Calculated properties

Formula  Symmetry  Case  Method  Electron work function [eV]
SrPd2As2  P4/nmm  (100) slab, 9.0 Å thick film  optB86b-vdW  4.1